| crystal | symmetry | case | method | remark | result | expt. |
|---|---|---|---|---|---|---|
| Zr(HPO3)2 | P-3 | electrons | r²SCAN + spin-orbit coupling | - | Seebeck coefficient at 900 K (doping 1e+18 per cm³) -758 μV/K; Seebeck coefficient at 900 K (doping 1e+19 per cm³) -560 μV/K; Seebeck coefficient at 900 K (doping 1e+20 per cm³) -365 μV/K; Seebeck coefficient at 900 K (doping 1e+21 per cm³) -197 μV/K | - |
| hexagonal Mo$_{2}$Ga$_{2}$C | P6$_{3}$/mmc | at 300 kelvin | DFT (r2SCAN) | metallic, and in good metals electrons carry most of the heat; the lattice part leaves out scattering by electrons, so may be too high | electronic thermal conductivity by Wiedemann Franz at 300 K 27 W/(m K); lattice thermal conductivity 8.4 W/(m K); isotopically pure lattice thermal conductivity 8.8 W/(m K); lattice thermal conductivity in 100 nm grains 5.6 W/(m K); lattice thermal diffusivity 3.4 mm²/s; isochoric heat capacity 2.45 MJ/(m³ K); heat capacity weighted anharmonic linewidth percent of frequency 1.2 | - |
| monoclinic Sr$_{2}$Cu(AsO$_{4}$)$_{2}$ | C2/m | - | DFT (r2SCAN) | - | mean phonon frequency (Sr) 125 cm-1; mean phonon frequency (Cu) 216 cm-1; mean phonon frequency (As) 329 cm-1; mean phonon frequency (O) 444 cm-1 | - |
| cubic ZrRh$_{3}$B | Pm-3m | B 1s core level, reference: ZrB2, in space group 191 | DFT (r2SCAN) | - | binding energy from the Fermi level 188.21 eV; binding energy shift 0.31 eV; initial state part of the shift 0.55 eV; screening part of the shift -0.24 eV | - |
| trigonal CaSnIrO$_{6}$ | P-31c | - | DFT (r2SCAN) | - | rms displacement at 298 K (Ca, c) 0.078 Å; rms displacement at 298 K (Ca, perpendicular to c) 0.088 Å; rms displacement at 298 K (Sn, c) 0.089 Å; rms displacement at 298 K (Sn, perpendicular to c) 0.063 Å; rms displacement at 298 K (Ir, c) 0.076 Å; rms displacement at 298 K (Ir, perpendicular to c) 0.058 Å | - |
| orthorhombic Cd$_{2}$GeAs$_{4}$ | Pnma | at 300 kelvin | DFT (r2SCAN) | - | frequency below which heat is carried in 100 nm grains (50%) 34 cm-1; frequency below which heat is carried in 100 nm grains (90%) 89 cm-1 | - |
| orthorhombic NiCoFeO$_{4}$ | Imma | - | r²SCAN+U | - | highest phonon frequency 721 cm-1; highest longitudinal phonon frequency at gamma 721 cm-1; mean phonon frequency 395 cm-1; Debye temperature of the mean phonon frequency 757 K; widest phonon gap 0 cm-1; zero point energy 73.4 meV/atom | - |
| α-Pb3V2O8 | C2 | - | DFT (r2SCAN) | - | vibrational free energy (50 K) 58 meV/atom; vibrational free energy (100 K) 54 meV/atom; vibrational free energy (200 K) 37 meV/atom; vibrational free energy (298 K) 11 meV/atom; vibrational free energy (600 K) -103 meV/atom; vibrational free energy (1000 K) -310 meV/atom | - |
| monoclinic Pr$_{3}$Si$_{2}$O$_{8}$Cl | C2/c | - | DFT (r2SCAN) | - | mean on site force constant (Pr) 194 N/m; mean on site force constant (Si) 761 N/m; mean on site force constant (O) 272 N/m; mean on site force constant (Cl) 69 N/m | - |
| orthorhombic PbB$_{4}$O$_{7}$ | Pmn2$_{1}$ | - | DFT (r2SCAN) | - | electronic permittivity 3.70; ionic permittivity 12.4; refractive index 1.92; birefringence 0.008; reflectance below the gap 0.100; electronic polarisability 11.6 Å³ per formula unit | refractive index = 1.915 (at 589 nm, lower of two listed indices) |
| Hf2SeS3 | P-3m1 | at 300 K | r²SCAN+rVV10 | - | frequency below which heat is carried in 100 nm grains (50%) 55 cm-1; frequency below which heat is carried in 100 nm grains (90%) 118 cm-1 | - |
| cubic Th$_{3}$Sb$_{4}$ | I-43d | at 600 kelvin | r²SCAN+rVV10 | - | frequency below which heat is carried in 100 nm grains (50%) 48 cm-1; frequency below which heat is carried in 100 nm grains (90%) 91 cm-1 | - |
| Ca3SnTe4 | P4/mmm | - | r²SCAN+rVV10 | - | nearest neighbours (Ca–Te) 3.17 Å; nearest neighbours (Sn–Te) 3.17 Å | - |
| monoclinic Tl$_{2}$CuAsO$_{4}$ | P2$_{1}$ | - | DFT (r2SCAN) | - | electronic permittivity 4.77; ionic permittivity 10.1; refractive index 2.18; birefringence 0.067; reflectance below the gap 0.138; electronic polarisability 18.8 Å³ per formula unit | - |
| trigonal Na$_{14}$Cd$_{2}$O$_{9}$ | P-3 | mobile electrons | r²SCAN + spin-orbit coupling | - | Seebeck coefficient at 900 K (doping 1e+18 per cm³) -505 μV/K; Seebeck coefficient at 900 K (doping 1e+19 per cm³) -310 μV/K; Seebeck coefficient at 900 K (doping 1e+20 per cm³) -135 μV/K | - |
| orthorhombic TbB$_{3}$O$_{6}$ | Pbcn | - | DFT (r2SCAN) | - | rms displacement along one axis at 0 K (Tb) 0.031 Å; rms displacement along one axis at 0 K (B) 0.050 Å; rms displacement along one axis at 0 K (O) 0.055 Å | - |